Computed values

Ba3 Cu2 Fe2 O5 Se2 [Fmmm], Cu-site Mg (MgCu), 1-in-4 replacement by r²SCAN (remark: not the ground state) => lattice parameter a 5.756 Å, length of lattice vector b 5.729 Å, unit-cell parameter c 29.22 Å, average nearest-neighbor distance at the 4-coordinate dopant site 2.544 Å, atomic volume change ΔΩ/Ω<sub>0</sub> 3.231 %
RbLiAg2Br4 [I222] by r²SCAN => lattice parameter a 7.166 Å, length of lattice vector b 7.765 Å, unit-cell parameter c 8.554 Å